DFT results

With rev-vdW-DF2, we obtain for the point defect Sc_{Nb} in NbWTe₄ (space group No. 187) (1 in 4) a substitution energy of -0.66 eV.